First-principles data

r2SCAN gives a chromium dopant on a lanthanum site in A-La2O3 (in the q = +3 charge state) (remark: such values missed their lab check, which had only other elements) a ΔEB(La 3d) relative to the perfect crystal (initial state, mean of 2 atoms 3.5 Å from the defect centre) of 0.41 eV, an initial-state chemical shift of the lanthanum 3d binding energy for one atom 3.6 Å from the centre of the defect, referenced to the perfect lattice of 0.45 eV, a ΔEB(La 3d) relative to the perfect crystal (initial state, mean of 3 atoms 4.0 Å from the defect centre) of 0.38 eV, an initial-state La 3d core-level binding-energy shift relative to the perfect crystal (single atom 4.1 Å from the defect center, lower value of the 2 inequivalent sites at that distance) of 0.32 eV and an initial-state La 3d core-level shift (CLS, binding-energy scale) from pristine bulk for one atom in the shell 4.1 Å from the defect center, higher in value of the shell's 2 site classes of 0.38 eV.